DFT results

Crystal, Case, Theory, Remark, log10 of the forward rate constant from the adsorbed state (s⁻¹) at 250 °C
amorphous Si3N4 with 4.3 NH2 and 4.3 NH per nm², "reaction [C2H3O2]* + Ru(acac)3 → acac* + [C2H3O2]Ru(acac)2 (Ru(acac)3 = tris(acetylacetonato)ruthenium) at a full inhibitor layer of acetic acid (bound by AcOH + NH2* → C2H3O2* + NH3; 4.3 per nm²), 1.16 nm² cell, gas at 10 Pa", transition-state theory on optB88-vdW//r2SCAN+rVV10, "not checked against measurements; crowded by its periodic images; from a constrained structure, not a true saddle; its edge-sharing tetrahedra may be unusually reactive; one patch of a glass that a learned potential made; the slab has a lower form; with estimated vibrations", -28.2
pristine TiN(100), "reaction Ru(C6H6)(chd) → Ru(chd)* + C6H6* (Ru(C6H6)(chd) = (benzene)(1,3-cyclohexadiene)ruthenium) at a full inhibitor layer of butanethiol (bound by BuSH → C4H9S* + ½ H2; 5.6 per nm²), less one molecule per cell,, 1.78 nm² cell, gas at 10 Pa", transition-state theory on optB88-vdW//r2SCAN+rVV10, "not checked against measurements; from a constrained structure, not a true saddle; its electronic state is in doubt; the inhibitors move aside, over an unknown barrier; the reference layer relaxed to a lower form; with estimated vibrations", -29.3
Cu2O(100) with 5.6 bridging OH per 100 Å² (model for the native oxide on copper), "reaction O-[C3H9Si]* + Ru(EtCp)2 → O-Ru(EtCp)* + [C3H9Si]EtCp (Ru(EtCp)2 = bis(ethylcyclopentadienyl)ruthenium) at a full inhibitor layer of (dimethylamino)trimethylsilane (bound by SiMe3(NMe2) + H* → SiC3H9* + C2H7N; 2.8 per nm²), less one molecule per cell,, 1.43 nm² cell, gas at 10 Pa", transition-state theory on optB88-vdW//r2SCAN+rVV10, "not checked against measurements; from a constrained structure, not a true saddle; with estimated vibrations", -36.5
bare Mo(110) surface, "reaction [C6H17N2Si]* + Hf(NMe2)4 → NMe2* + [C6H17N2Si]Hf(NMe2)3* (Hf(NMe2)4 = tetrakis(dimethylamido)hafnium) at a full inhibitor layer of bis(dimethylamino)dimethylsilane (bound by SiMe2(NMe2)2 → SiC6H17N2* + ½ H2; 2.0 per nm²), 1.54 nm² cell, gas at 10 Pa", transition-state theory on rev-vdW-DF2//r2SCAN+rVV10, "not checked against measurements; from a constrained structure, not a true saddle; with estimated vibrations", -21.6